Computed values

At the MACE-MPA-0+D3(BJ) (machine-learned potential) level, PbCdSSe in R3m shows a lowest optical phonon at the zone centre (negative if imaginary) of 61.79 cm⁻¹. At the GGA-PBEsol level, Ti2SiGe in C2/m shows a lowest optical phonon at the zone centre (negative if imaginary) of 80.56 cm⁻¹. According to GGA-PBEsol, Ga5As4Sb in Imm2 has a lowest optical phonon at the zone centre (negative if imaginary) of 50.71 cm⁻¹. According to GGA-PBEsol, PbSn4 in I-4m2 has a lowest optical phonon at the zone centre (negative if imaginary) of 23.94 cm⁻¹.